DFT results

With HSE06 with spin-orbit coupling, we obtain for SrPoO3 in Pnma a HSE06 band gap including spin–orbit coupling of 0.66 eV, a signed inversion gap at the HSE06 level (positive if normal, negative if inverted) of -0.68 eV and a HSE06 topological band gap of 0.66 eV.
Calculations on Na2HgBi in Fm-3m with r2SCAN+rVV10 yield a volume per atom of 25.5 Å3/atom.